Task: estimate the r2SCAN result for N migration by the interstitial mechanism in V2AlC [P63/mmc] (at the highest saddle for diffusion within the (001) plane, N next to 2 Al and 1 V).
Answer: QTAIM atomic charge q(N) -2.08 e and QTAIM atomic basin volume of N 13.4 Å^3

Q: What does HSE06 ΔSCF on r2SCAN geometries give for a hydroxyl's O at interstitial H (charge -1; with two electrons trapped on metals) in a-In-Zn-O (cation ratio In:Zn = 1:5) (remark: a learned potential made the glass; without the cell's charged background, about 0.2 eV higher per unit of positive charge; most sites may ionize in a larger cell; some sites include a lasting rearrangement of the glass; most sites are probably less stable than at charge +1)?
A: The site-averaged O 1s CLS (24 sites, site BE minus mean O BE in the defect-free film) is 1.10 eV, the O 1s core-level binding energy shift relative to the O average in the defect-free film (minimum over 24 sites) is 0.09 eV, the O 1s core-level binding energy shift relative to the O average in the defect-free film (maximum over 24 sites) is 1.94 eV, the mean core-level binding-energy shift ΔEB of O 1s (8 sites bonded to 1 In and 2 Zn, zero at the O average of the defect-free film) is 1.25 eV, the site-averaged O 1s CLS in 2-fold zinc coordination (3 sites, site BE minus mean O BE in the defect-free film) is 0.63 eV and the site-averaged O 1s CLS in 3-fold zinc coordination (11 sites, site BE minus mean O BE in the defect-free film) is 1.20 eV.

Task: estimate the RPBE//rev-vdW-DF2 result for the reaction CH4* → CH3* + H* on Ru/Si-terminated CsCl-type RuSi(110) precovered with 8.2 CH3 per nm² (0.97 nm² cell) (remark: the surface itself rearranges; the barrier may be too high, as the path starts above the reactants' lowest state; the layer rearranges into a higher form than its reference, and a lower one may exist).
Answer: Ea from the adsorbed reactant 2.69 eV

Task: estimate the ωB97X-D3(BJ) result for the reactant complex of the gas-phase reaction MoH2Cp2 + C6H5OH → MoH2(OC6H5)Cp + CpH (singlet; second reactant: a molecular model of a phenolic hydroxyl; surface modeled: an oxidised carbon mask, or a resist).
Answer: Mo-C bond length (bond that breaks during the reaction) 2.23 Å, Mo–C Mayer BO (bond cleaved in the reaction) 2.46, H-O bond length (bond that breaks during the reaction) 0.98 Å, H–O Mayer BO (bond cleaved in the reaction) 0.91, Mo-O bond distance (bond that forms during the reaction) 3.62 Å and Mo-O Mayer bond order (bond formed by the reaction) 0.00